At the HSE06 on r2SCAN geometries level, an O atom (bonded to 1 Ga and 2 Zn; to 1 Ga and 3 Zn without the defect; 3.49 Å from the defect) at interstitial H (charge -1; as a hydroxyl; nearest metals Ga at 2.4 Å, Zn at 2.6 Å, Zn at 2.7 Å, Zn at 2.8 Å and Zn at 2.8 Å) in amorphous Ga-Zn oxide (Ga:Zn = 1:5) (remark: such values missed their lab check; a learned potential made the glass; metals trap two of the electrons, and in HSE06 such forms are almost never as stable as charge +1; includes a lasting rearrangement of the glass) shows a ¹⁷O C_Q of 4.81 MHz. At the r2SCAN level, an O atom (bonded to 2 In and 2 Zn; 2.55 Å from the defect) at an O vacancy with one H 2.1 Å away (charge -1; as H on metal; the missing O was bonded to 2 In and 2 Zn; the metals nearest to the vacant site are In at 1.4 Å, Zn at 2.2 Å, Zn at 2.6 Å, Zn at 2.7 Å and In at 2.7 Å) in amorphous In-Ga-Zn oxide (In:Ga:Zn = 5:1:6) (remark: such values missed their lab check; a learned potential made the glass; the structure isn't a minimum in HSE06; it may ionize in a larger cell; metals trap two of the electrons, and in HSE06 such forms are almost never as stable as charge +1) shows a ¹⁷O C_Q of 1.97 MHz and a quadrupole asymmetry parameter η of 0.84. According to HSE06 on r2SCAN geometries, an O atom (bonded to 3 In and 1 Zn; 3.73 Å from the defect) at an O vacancy with one H 3.5 Å away (charge -1; as H on metal; the missing O was bonded to 3 In and 1 Zn; the metals nearest to the vacant site are In at 1.9 Å, In at 2.2 Å, In at 2.2 Å, In at 2.4 Å and Zn at 2.9 Å) in amorphous indium gallium zinc oxide with an atomic ratio of In:Ga:Zn = 4:2:3 (remark: such values missed their lab check; a learned potential made the glass; it may ionize in a larger cell; metals trap two of the electrons, and in HSE06 such forms are almost never as stable as charge +1) has a ¹⁷O C_Q of -1.85 MHz. According to r2SCAN, an O atom (bonded to 3 Ga; 2.40 Å from the defect) at an O vacancy with one H 2.3 Å away (charge -1; as H on metal; the missing O was bonded to 2 In and 2 Ga; the metals nearest to the vacant site are In at 1.8 Å, Ga at 2.2 Å, In at 2.4 Å, Ga at 2.4 Å and In at 2.8 Å) in amorphous indium gallium zinc oxide with an atomic ratio of In:Ga:Zn = 3:2:1 (remark: such values missed their lab check; a learned potential made the glass; metals trap two of the electrons, and in HSE06 such forms are almost never as stable as charge +1) has a ¹⁷O C_Q of 5.49 MHz and a quadrupole asymmetry parameter η of 0.46. At the HSE06 on r2SCAN geometries level, an O atom (bonded to 2 In and 1 Zn; to 3 In and 1 Zn without the defect; 3.47 Å from the defect) at an O vacancy (charge 0; the missing O was bonded to 4 In; nearest metals In at 1.9 Å, In at 2.3 Å, In at 2.5 Å, In at 2.7 Å and Zn at 3.1 Å) in In-Zn-O in the amorphous phase (In:Zn at. ratio 5:1) (remark: such values missed their lab check; a learned potential made the glass; it may ionize in a larger cell) shows a ¹⁷O C_Q of 3.85 MHz. At the r2SCAN with semicore states level, an O atom (bonded to 3 Ga at 1.82 to 1.92 Å) in In-Ga-O in the amorphous phase (In:Ga at. ratio 1:5) (non-defective cell, melt-quench realization 7) (remark: such values missed their lab check; a learned potential made the glass) shows a ¹⁷O C_Q of 4.81 MHz. According to r2SCAN, an O atom (bonded to 3 Ga; 2.67 Å from the defect) at an O vacancy holding one H (charge +1; as H on metal; the missing O was bonded to 3 Ga; nearest metals Ga at 1.9 Å, Ga at 2.1 Å, Ga at 2.1 Å, Ga at 3.0 Å and Ga at 3.2 Å) in Ga2O3 in the amorphous phase (remark: such values missed their lab check; a learned potential made the glass) has a ¹⁷O C_Q of 5.36 MHz and a quadrupole asymmetry parameter η of 0.80. According to r2SCAN, an O atom (bonded to 1 In, 1 Ga and 1 Zn; 3.74 Å from the defect) at an O vacancy (charge +2; the missing O was bonded to 2 Ga and 1 Zn; nearest metals Zn at 2.6 Å, Ga at 2.9 Å, Ga at 3.0 Å, Zn at 3.1 Å and Zn at 3.2 Å) in amorphous In-Ga-Zn oxide (In:Ga:Zn = 1:1:2) (remark: such values missed their lab check; a learned potential made the glass; includes a lasting rearrangement of the glass) has a ¹⁷O C_Q of 4.22 MHz and a quadrupole asymmetry parameter η of 0.64. At the LAK on r2SCAN geometries level, an O atom (bonded to 3 In; 2.44 Å from the defect) at an O vacancy holding one H (charge -1; as H on metal; the missing O was bonded to 2 In and 2 Zn; nearest metals Zn at 1.8 Å, In at 1.8 Å, Zn at 2.3 Å, In at 2.3 Å and Zn at 3.3 Å) in amorphous In-Zn oxide (In:Zn = 2:1) (remark: such values missed their lab check; a learned potential made the glass; the structure isn't a minimum in HSE06; it may ionize in a larger cell; metals trap two of the electrons, and in HSE06 such forms are almost never as stable as charge +1) shows a ¹⁷O C_Q of 3.74 MHz. According to LAK on r2SCAN geometries, an O atom (bonded to 2 In and 2 Ga at 2.11 to 2.21 Å) in In-Ga-O in the amorphous phase (In:Ga at. ratio 2:1) (non-defective cell, melt-quench realization 6) (remark: such values missed their lab check; a learned potential made the glass) has a ¹⁷O C_Q of -2.55 MHz. At the LAK on r2SCAN geometries level, an O atom (bonded to 3 In; 3.79 Å from the defect) at an O vacancy holding one H (charge -1; as H on metal; the missing O was bonded to 3 In; nearest metals In at 1.7 Å, In at 1.9 Å, In at 2.2 Å, In at 3.3 Å and In at 3.7 Å) in In2O3 in the amorphous phase (remark: such values missed their lab check; a learned potential made the glass; the structure isn't a minimum in HSE06; it may ionize in a larger cell; metals trap two of the electrons, and in HSE06 such forms are almost never as stable as charge +1) shows a ¹⁷O C_Q of 4.86 MHz. At the r2SCAN with semicore states level, an O atom (bonded to 3 In and 1 Zn at 1.96 to 2.40 Å) in amorphous In-Ga-Zn oxide (In:Ga:Zn = 2:1:3) (defect-free, quenched sample 6) (remark: such values missed their lab check; a learned potential made the glass; the sign means little, as η is near 1) shows a ¹⁷O C_Q of 2.29 MHz. According to LAK on r2SCAN geometries, an O atom (bonded to 3 In and 1 Ga at 2.07 to 2.25 Å) in amorphous In-Ga oxide (In:Ga = 1:2) (defect-free, quenched sample 3) (remark: such values missed their lab check; a learned potential made the glass) has a ¹⁷O C_Q of 1.92 MHz. According to LAK on r2SCAN geometries, an O atom (bonded to 1 Ga and 2 Zn at 1.86 to 1.94 Å) in amorphous In-Ga-Zn oxide (In:Ga:Zn = 2:1:2) (defect-free, quenched sample 5) (remark: such values missed their lab check; a learned potential made the glass) has a ¹⁷O C_Q of 3.74 MHz. At the r2SCAN level, an O atom (bonded to 3 Ga; 3.02 Å from the defect) at an O vacancy (charge +2; the missing O was bonded to 2 In and 2 Ga; nearest metals Ga at 2.1 Å, In at 2.3 Å, Ga at 2.4 Å, In at 2.7 Å and Ga at 3.3 Å) in amorphous indium gallium zinc oxide with an atomic ratio of In:Ga:Zn = 2:3:1 (remark: such values missed their lab check; a learned potential made the glass; the sign means little, as η is near 1) shows a ¹⁷O C_Q of 4.58 MHz and a quadrupole asymmetry parameter η of 0.96. At the LAK on r2SCAN geometries level, an O atom (bonded to 2 In and 2 Zn; 3.73 Å from the defect) at interstitial H (charge -1; as a hydroxyl; nearest metals Zn at 2.4 Å, Zn at 2.4 Å, Zn at 2.5 Å, Zn at 2.6 Å and Zn at 2.6 Å) in amorphous In-Zn oxide (In:Zn = 1:5) (remark: such values missed their lab check; a learned potential made the glass; it may ionize in a larger cell; metals trap two of the electrons, and in HSE06 such forms are almost never as stable as charge +1; includes a lasting rearrangement of the glass) shows a ¹⁷O C_Q of 2.65 MHz.